Computed values

According to r2SCAN, Ba2Sc2SnS6 in P-1 has a ρ of 3.95 g cm⁻³, an energy relative to the most stable decomposition products of 60 meV/atom and a cohesive energy of 4.97 eV/atom. At the r2SCAN level, Sr2OI2 in Ibam shows a ρ of 4.59 g cm⁻³, an energy relative to the most stable decomposition products of -18 meV/atom and a cohesive energy of 4.19 eV/atom. At the r2SCAN level, Sc4Se3S in P-3m1 shows a ρ of 4.75 g cm⁻³, an energy relative to the most stable decomposition products of 3 meV/atom, a cohesive energy of 5.25 eV/atom and a DOS at E_F of 0.38 per eV per atom. According to r2SCAN+U+rVV10, CaCuO2 in Cmcm has a ρ of 4.57 g cm⁻³ and an energy relative to the most stable decomposition products of 26 meV/atom. At the r2SCAN level, YTaOsPtSb2 in Pmn2_1 shows a ρ of 11.46 g cm⁻³, an energy relative to the most stable decomposition products of 69 meV/atom and a cohesive energy of 5.94 eV/atom. According to r2SCAN, CoMn3N4 in I4/mmm has a ρ of 6.61 g cm⁻³, a cohesive energy of 4.58 eV/atom and a DOS at E_F of 0.279 per eV per atom. According to r2SCAN, CuMo2O7 in C2 has a ρ of 4.57 g cm⁻³, an energy relative to the most stable decomposition products of 50 meV/atom and a cohesive energy of 5.27 eV/atom. According to r2SCAN+rVV10, BiSn3Te2 in P-3m1 has a ρ of 6.92 g cm⁻³, an energy relative to the most stable decomposition products of 106 meV/atom, a cohesive energy of 3.08 eV/atom and a DOS at E_F of 0.27 per eV per atom.